Simulation summary

Crystal, Symmetry, Functional, Calculated band gap [eV]
monoclinic ordered Ta1.5Nb0.5O5, "Cm, no. 8", DD-PBE0, 3.4